Calculations on monoclinic C6H8N8O8 (space group C2/m, #12) (P = 4.5 GPa) with vdW-DF3-opt2 yield a theoretical smallest direct gap of 1.204 eV. With DFT-LDA, we obtain for monoclinic Sr2Mg2ZnAu3In4 (space group Cm, #8) a theoretical band gap of 0.0 eV.